Simulation summary

lacunar spinel GaMo4S8 (space group F-43m) / DFT-r2SCAN / density 5.03 g/cm³ / energy above competing phases -12 meV/atom / cohesive energy 4.70 eV/atom
Zn4Sb2O9 (space group P-3c1) / DFT-r2SCAN / density 6.56 g/cm³ / energy above competing phases 44 meV/atom / cohesive energy 4.02 eV/atom
wurtzite MgTe / r2SCAN+rVV10 / density 3.77 g/cm³ / cohesive energy 3.19 eV/atom [experimental value: density = 3.86 g/cm³ (wurtzite, calculated density); MgTe (phase not stated): cohesive energy = 2.96 eV per atom (heats of formation)]
Pu4Ge3 (space group I-43d) / DFT-r2SCAN / density 11.65 g/cm³ / energy above competing phases 27 meV/atom / cohesive energy 4.19 eV/atom / states at Fermi level 0.89 per eV per atom
Ba3SiO (space group Pnma) / r2SCAN+rVV10 / density 4.99 g/cm³ / energy above competing phases -32 meV/atom / cohesive energy 4.32 eV/atom
Ce3BiO4 (space group P4/mmm) / revTPSS / density 7.90 g/cm³ / states at Fermi level 1.32 per eV per atom
CoPt (space group P-3m1) / DFT-r2SCAN / density 15.69 g/cm³ / cohesive energy 5.26 eV/atom / states at Fermi level 0.604 per eV per atom [experimental value: CoPt (P4/mmm): density = 15.5 g/cm³ (equiatomic permanent-magnet alloy)]
Co2GaGe (space group Pmn2_1) / DFT-r2SCAN / density 8.21 g/cm³ / energy above competing phases 126 meV/atom / cohesive energy 4.06 eV/atom / states at Fermi level 0.54 per eV per atom
LaTiSbO6 (space group P2/c) / DFT-r2SCAN / density 5.48 g/cm³ / energy above competing phases -29 meV/atom / cohesive energy 5.99 eV/atom
Er2Zr3Sn4 (space group P2_1/c) / DFT-r2SCAN / density 8.19 g/cm³ / energy above competing phases -13 meV/atom / states at Fermi level 0.63 per eV per atom
Cs3Tb2Te2BrCl4 (space group Pmmn) / r2SCAN+rVV10 / density 4.55 g/cm³ / energy above competing phases 34 meV/atom
LiWN2 (space group P6_3/mmc) / DFT-r2SCAN / density 9.46 g/cm³ / energy above competing phases 108 meV/atom / cohesive energy 5.47 eV/atom / states at Fermi level 0.44 per eV per atom